Computed values

Hf<sub>2</sub>CN (R-3m), (0001) biaxial strain, ε = -2%; PET-MAD-S 1.6 (machine-learned potential); cell volume per atom 11.8 Å³/atom
Li<sub>2</sub>PdAg intermetallic (Fm-3m); DFT-PBE; cell volume per atom 14.6 Å³/atom